Computed values

monoclinic ordered HfSe₁.₅S₀.₅ (No. 8), 2D sheet, 2 layers
functional: PET-OMat-S+D3(BJ) (machine-learned potential)
cleavage energy: 0.43 J/m^2

r-BN (R3m), sheet, 2 layers
functional: rev-vdW-DF2
cleavage energy: 0.39 J/m^2

monoclinic ordered Hf₀.₅Zr₀.₅S₁.₅Te₀.₅ (No. 8), 2D sheet, 3 layers
functional: r2SCAN+D3(BJ)
cleavage energy: 0.32 J/m^2

monoclinic Hf₃S₄Se₂ (No. 8), 2D sheet, 1 layer
functional: PBE+D3(BJ)
cleavage energy: 0.40 J/m^2

CdI2-type Cl₂Fe, 2D sheet, 2 layers
functional: rev-vdW-DF2
cleavage energy: 0.25 J/m^2

Sb2Te3 (R-3m), sheet, 3 layers
functional: MACE-MPA-0+D3(BJ) (machine-learned potential)
cleavage energy: 0.51 J/m^2

Mo4Se7S (R3m), sheet, 2 layers
functional: MACE-MPA-0+D3(BJ) (machine-learned potential)
cleavage energy: 0.53 J/m^2

rhombohedral S₃Sb₂ (No. 166), 2D sheet, 2 layers
functional: PBE+D3
cleavage energy: 0.34 J/m^2